{"formula": "zirconium vanadium niobium nitride (ZrVNb2N4)", "sg": "P3m1", "xc": "MACE-MPA-0 (machine-learned potential)", "formation energy [eV/atom]": -1.19}
{"formula": "ordered CaSe0.25Te0.75", "sg": "Cmmm", "xc": "SevenNet-l3i5 (machine-learned potential)", "shear modulus (Hill average) [GPa]": 18.89, "Young's modulus (Hill average) [GPa]": 48.51, "Poisson's ratio (Hill average)": 0.284, "longitudinal speed of sound in a polycrystal [km/s]": 3.884, "transverse speed of sound in a polycrystal [km/s]": 2.134, "elastic Debye temperature [K]": 225.2}